First-principles data

PBE+D3(BJ) run on WNbS2Se2 (space group No. 6) finished: V/N = 19.1 Å³/atom
GGA-PBE run on Ba2HfO4 (space group I4/mmm), (001) surface, 13.6 Å film finished: calculated VBM–CBM gap = 2.74 eV
GGA-PBEsol run on GaAgSeTe(11-20) surface (space group No. 156), 5.8 Å film (remark: doubtful: the cells may differ in a second way, such as a distortion that only some of them made, so their differences needn't come from the stated change) finished: mean nearest-neighbour distance = 2.514 Å, geometric slab thickness excluding atomic radii = 5.234 Å, shortest nearest-neighbor distance = 2.439 Å
PW91 run on In3AlHg2Se8 (space group No. 5) finished: V/N = 29.3 Å³/atom
GGA-PBEsol run on W2Nb(10-10) surface (space group No. 164), 3.9 Å film finished: mean density of states in a window of roughly ±0.2 eV centred on E_F = 1.040 states/eV per atom
GGA-PBEsol run on Ge2BiSb3Te2Se6 (space group No. 8) finished: ρ = 6.121 g/cm3, mean nearest-neighbour distance = 2.685 Å, cell length a = 12.79 Å, b lattice parameter = 5.816 Å, cell parameter along the c axis = 11.51 Å, β (conventional cell) = 113.4 degrees
GGA-PBEsol run on Ca2NI (space group No. 166), neutral vacant Ca site (VCa), 28-atom cell, from the pure elements finished: energy of formation = 5.12 eV
r²SCAN run on Pt4Se7Te, ultrathin sheet (remark: doubtful) finished: electron affinity (EA) = 4.92 eV
HSE06@PBE run on AlGa2N3 (space group No. 156), neutral interstitial N (N_i), 36-atom cell finished: calculated energy gap between occupied and unoccupied states = 1.964 eV, total magnetic moment per cell = 1 μB, highest spin magnetic moment among all atomic sites = 0.223 μB
GGA-PBEsol run on Pd, neutral vacancy (VPd), 27-atom cell (remark: doubtful) finished: mean density of states in a window of roughly ±0.4 eV centred on E_F = 1.565 states/eV per atom
GGA-PBE run on EuCd2As2 (space group P-3m1), (0001) surface, 14.5 Å film (remark: doubtful) finished: mean density of states in a window of roughly ±0.2 eV centred on E_F = 0.355 states/eV per atom, spin polarisation in the vicinity of the Fermi level = 89.21 %
PBE+D3(BJ) run on MoWS4 (space group P-6m2), Sb substituting for Mo, under -1% of biaxial strain in the (0001) plane, 1 in 4 finished: cell length a = 3.119 Å, cell parameter along the c axis = 12.14 Å, doped-site bond distance d_avg, averaged over the 6 nearest neighbours = 2.507 Å, relative variation of the volume per atom = -0.022 %